| Compound | Space group | System | Method | Computed band gap [eV] |
|---|---|---|---|---|
| WSi$_{2}$C$_{3}$ | - | film with its surfaces parallel to the (010) planes, slab thickness of about 14 Å, indexed in the ordered cell, C atoms nearest the surface replaced with Sn | optB86b-vdW | 0.00 |
| (110)-oriented monoclinic TcRb$_{2}$Br$_{2}$I$_{4}$ surface | C2/m, No. 12 | t$_{film}$ = 12.3 Å | rVV10 | 0.00 |